DFT results

crystal & space group & case & measured & functional & electron work function [eV] \\
\hline
TiGeSi(110) surface & F222 & 4.3 Å thick film & - & PBE & 3.8 \\
Th(110) surface & Fm$\bar{3}$m & 7.0 Å thick film & Th (Fm-3m): work function 3.4 eV (Richardson-Dushman fit, thermionic emission) & r2SCAN & 3.2 \\
CoCu(10$\bar{1}$0) surface & P6$_{3}$/mmc & 4.3 Å thick film & - & RPBE & 3.7 \\
Ta2VCN2 & Amm2 & (010) surface, 17.8 Å film & - & LDA & 4.5 \\
PdNiGe$_{2}$(100) surface & Pmn2$_{1}$ & 5.3 Å thick film & - & PBE & 4.4 \\
VPdNi(110) surface & Imm2 & 8.6 Å thick film & - & PBEsol & 4.7 \\
K & - & (001) surface slab, ca. 8 Å thick, outermost potassium exchanged for cesium & - & PBE & 2.0 \\
PtNiGe$_{2}$(010) surface & Pmc2$_{1}$ & 12.1 Å thick film & - & PBEsol & 4.8 \\